{"compound": "palladium silicide Pd2Si", "space_group": "P-62m", "system": "one Cl atom captured by the Si monovacancy, energetically preferred inequivalent Si site, Cl surrounded by 9 Pd, with vacancy formation, μ(Cl) set by HCl giving off H2, removed Si relative to the element", "method": "PBEsol on rescaled r2SCAN geometries", "remark": "not checked against measurements", "E_sol (no ZPE) [eV]": 3.62, "dissolution energy with r2SCAN zero-point correction [eV]": 3.60}
{"compound": "titanium aluminum carbide Ti2AlC", "space_group": "P6_3/mmc", "system": "Hf_{Al}", "method": "r²SCAN", "remark": "not checked against measurements", "Hf impurity formation energy, referenced to bulk Hf and bulk Al [eV]": 1.36}
{"compound": "ruthenium silicide RuSi", "space_group": "Pm-3m", "system": "Pd_{Ru}", "method": "optB86b-vdW on r2SCAN geometries", "remark": "not checked against measurements; may not be converged with the cell's size", "Pd impurity formation energy, referenced to bulk Pd and bulk Ru [eV]": 1.41}
{"compound": "interstitial Ge in amorphous Mo2C", "system": "largest interstitial voids as initial sites, relaxed, arithmetic mean over sites", "method": "PBEsol on r2SCAN geometries", "remark": "not checked against measurements; a learned potential made the glass", "solution energy relative to bulk Ge [eV]": 0.93}
{"compound": "an extra Sn atom in amorphous Si2N2O", "system": "charge +2, Fermi level at mid-gap, mean over cells' lowest sites", "method": "DD-PBE0 on r2SCAN geometries", "remark": "not checked against measurements; a learned potential made the glass; the guest binds to a flaw of the glass in some cells", "E_sol (ref. free Sn atom) [eV]": -0.40}
{"compound": "TiSi", "space_group": "Pnma", "system": "Rh on Si's site", "method": "RPBE on r2SCAN geometries", "remark": "not checked against measurements", "Rh impurity formation energy, referenced to bulk Rh and bulk Si [eV]": 0.84}
{"compound": "titanium boride TiB2", "space_group": "P6/mmm", "system": "one N atom captured by the B monovacancy, N neighboring 3 B, incl. B vacancy formation, μ_N from N2(g), μ_B from pure B", "method": "r2SCAN+rVV10 on rescaled r2SCAN geometries", "remark": "not checked against measurements", "E_sol (no ZPE) [eV]": 2.88, "dissolution energy with r2SCAN zero-point correction [eV]": 2.88}
{"compound": "Ti2CN", "space_group": "I41/amd", "system": "Fe on Ti's site, an ordered alloy", "method": "PBEsol on r2SCAN geometries", "remark": "not checked against measurements", "Fe impurity formation energy, referenced to bulk Fe and bulk Ti [eV]": 4.19}
{"compound": "interstitial Ru in amorphous In2O3", "system": "in the 0 charge state, mean over the most stable site of each cell", "method": "r²SCAN", "remark": "not checked against measurements; a learned potential made the glass; charge or spin leaves the guest in some cells", "solution energy relative to bulk Ru [eV]": 0.72}
{"compound": "tungsten carbide WC", "space_group": "P-6m2", "system": "Zn_{C}", "method": "PBEsol on r2SCAN geometries", "remark": "not checked against measurements", "solution energy of Zn relative to bulk Zn and diamond [eV]": 6.72}
{"compound": "an extra Ni atom in silicon-rich hydrogenated amorphous silicon nitride (SiN:H) with 13% H", "system": "charge +1, Fermi level at mid-gap, mean over cells' lowest sites", "method": "r2SCAN+rVV10 on r2SCAN geometries", "remark": "not checked against measurements; the glass is a bond-switching model; the glass settled further in some cells", "solution energy relative to bulk Ni [eV]": 1.62, "E_sol (ref. free Ni atom) [eV]": -3.22}
{"compound": "extra W atom in amorphous SiOₓ with x = 1.5", "system": "+2 charge state, Fermi level at the middle of the gap, averaged over supercells using the most stable site in each", "method": "r²SCAN", "remark": "not checked against measurements; the glass is a bond-switching model; the glass settled further in some cells", "solution energy relative to bulk W [eV]": 6.93, "E_sol (ref. free W atom) [eV]": -1.00}